Q: What does DFT-PBEsol give for an I atom occupying a Te lattice site (ITe) in HgTe in P3221 (doped at 1 in 12, biaxially strained by +2.25% in the (0001) plane)?
A: The a-axis length is 4.613 angstrom, the unit cell dimension c is 10.14 angstrom, the ⟨dNN⟩ (dopant site, 2-fold coordination) is 2.967 angstrom and the change in average atomic volume is 1.610 %.

Q: What does PBE+D3(BJ) give for ordered Hf0.5Zr0.5S1.5Se0.5 in Cm?
A: The average volume per atom is 22.4 A^3/atom.

Q: What does PBEsol+D3 give for AuLaO2(11-20) surface in R-3m (5.8 Å thick film)?
A: The surface energy per unit area is 1.16 J/m2.

Q: What does r²SCAN+D3(BJ) give for a 2D slab of Sn2GeSe6 in C2/m (1L)?
A: The ⟨dNN⟩ is 2.628 angstrom, the vertical distance between the top and bottom atoms is 3.204 angstrom, the a-axis length is 3.749 angstrom and the unit-cell parameter b is 19.46 angstrom.

Q: What does DFT-PBEsol give for TaTiO4 in P4/mmm?
A: The magnetic moment per atom is 0.16 μB/atom.

Q: What does DFT-PBEsol give for the (110) surface of CoNiAl2 in P4/mmm (8.2 Å film) (remark: doubtful: it includes the strain energy of another functional's geometry)?
A: The surface energy per unit area is 2.02 J/m2.

Task: estimate the DFT (LDA) result for the (11-20) surface of CdHgSTe in P3m1 (6.5 Å film).
Answer: surface energy per unit area 0.28 J/m2

Q: What does vdW-DF-C09 give for a neutral Sn antisite on the C site (SnC) (site 2 of 3) in SnSi4C3Ge2 in P3m1 (supercell of 30 atoms)?
A: The density of electronic states g(E) within roughly 0.4 eV on either side of the Fermi level is 0.135 states/eV per atom.

Task: estimate the PET-MAD-S 1.6 (machine-learned potential) result for SnPbSeTe(11-20) surface in R3m (4.4 Å thick film).
Answer: surface energy per unit area 0.19 J/m2

Q: What does GFN1-xTB (tight binding) give for B5N3As2 in R3m?
A: The density of electronic states g(E) within roughly 0.4 eV on either side of the Fermi level is 0.028 states/eV per atom, the Hill-averaged shear modulus GH is 163.9 GPa, the aggregate Young's modulus Y (VRH) is 397.1 GPa, the elastic stiffness coefficient c11 is 423.1 GPa, the elastic stiffness coefficient c12 is 123.5 GPa and the elastic stiffness coefficient c13 is 95.29 GPa.

Q: What does GFN1-xTB (tight binding) give for a P atom occupying a S lattice site (PS) (next to 3 Nb) in MoNbSSe3 in P3m1 (1 in every 6 substituted) (remark: doubtful: it relaxed to a cell whose proportions differ from the given one's by over 8%)?
A: The density of electronic states g(E) within roughly 0.4 eV on either side of the Fermi level is 0.595 states/eV per atom.

Task: estimate the DFT-r2SCAN result for the neutral F interstitial (F(i)) in SiS2-type BeBr2 (supercell of 30 atoms).
Answer: calculated maximum bandgap in the neighbourhood of the Fermi energy 5.802 eV and calculated E_LUMO − E_HOMO 0.036 eV